Simulation summary

According to r2SCAN+SOC, As substituting for Ta in L12 TaCo3 in Pm-3m (1 in 8) has a density of states within about 0.4 eV of the Fermi energy of 0.830 states/eV per atom. According to MS-B86bl, neutral V_{C} (next to 1 Nb and 5 Zr) in Zr3NbC4 in Cmmm (32-atom cell) has a density of states within about 0.4 eV of the Fermi energy of 0.238 states/eV per atom.